First-principles data

CaMg2WO6 (space group R3) by r2SCAN => theoretical band gap 3.81 eV
ScAu5 (space group F-43m) by HSEsol => theoretical band gap 0.00 eV
LiAg3HfSe4 (space group P-43m) by HSE06 => theoretical band gap 2.18 eV
NbCoMo4 (space group Cmm2), +0.8% biaxial strain in the (001) plane by HISS => theoretical band gap 0.00 eV
Ti2CAs (space group R3m) by HSE03 => theoretical band gap 0.00 eV
SrOBr (space group C2/m), on the lattice of CaOBr by r²SCAN+D3(BJ) => theoretical band gap 3.52 eV
ScYN2 (space group Pmm2) by HSE06 => theoretical band gap 0.94 eV
SrYAl2 (space group Amm2), at the lattice parameters of SrCaAl2 by PBEsol => theoretical band gap 0.00 eV
NaKInGaF6 (space group F-43m), shear strain of +3% between the [001] and [110] directions by PBEsol => theoretical band gap 3.91 eV
CsRbOsO2F4 (space group Cm), -3% biaxial strain in the (001) plane by B1WC => theoretical band gap 2.89 eV
HfIr2In (space group Fm-3m) by HSEsol => theoretical band gap 0.00 eV
MgZn3S3Te (space group P3m1), at the lattice parameters of CdZn3S3Te by HSE06 => theoretical band gap 0.97 eV